crystal, system, theory, remark, result
perovskite BaSnO3, "(001) film at +3% biaxial strain, space group Fmmm", HSE06 on r²SCAN+rVV10 geometries, not checked against measurements; its symmetry isn't settled, calculated band gap 2.1 eV
Mg-doped tetragonal (P42/nmc) Hf0.5Zr0.5O2 with Mg on 3.12% of cation sites and compensating vacancies on 1.56% of O sites, "Zr16Hf15MgO63 SQS supercell, one configuration, matched to the polar phase's (001) plane at -2% biaxial strain, own lowest-energy orientation", r²SCAN+rVV10, not checked against measurements, calculated band gap (counting any defect levels) 4.6 eV
Ruddlesden-Popper Ba3Ti2O7, "(001) film at -2% biaxial strain, space group I4/mmm", DD-PBE0 on r²SCAN+rVV10 geometries, not checked against measurements, calculated band gap 3.5 eV
polar orthorhombic (Pca21) HfO2 with uncompensated vacancies on 3.12% of the O sites, "(111) film at -2% biaxial strain, Hf32O62 cell", PBEsol, not checked against measurements, calculated band gap (counting any defect levels) 1.4 eV
"(Zn, Nb) co-doped layered hexagonal GaN with 4.17% Zn and 2.08% Nb on the cation sites, layers held flat", "zero pressure, one Ga45Zn2NbN48 SQS", HSE06 on r²SCAN+rVV10 geometries, this method missed its lab check, calculated band gap (counting any defect levels) 2.7 eV
"lead-doped o-Hf0.5Zr0.5O2 (Pbcn), dopant content 3.12% of cation sites, compensating oxygen-vacancy content 1.56% of oxygen sites", "zero pressure, one Zr16Hf15PbO63 SQS", HSE06 on r²SCAN+rVV10 geometries, not checked against measurements, calculated band gap (counting any defect levels) 4.5 eV
cation-deficient wurtzite ZnO with 2.08% of cation sites vacant to compensate In on 4.17% of cation sites, "zero pressure, one Zn45In2O48 SQS", HSE06, this method missed its lab check, calculated band gap (counting any defect levels) 2.1 eV
monoclinic (P21/c) Hf0.5Zr0.5O2 with Ca on 3.12% of the cation sites and compensating vacancies on 1.56% of the O sites, "clamped to the polar phase's (001) plane at 0% biaxial strain, in its own lowest orientation, one quasi-random Zr16Hf15CaO63 cell", r2SCAN, not checked against measurements, calculated band gap (counting any defect levels) 4.3 eV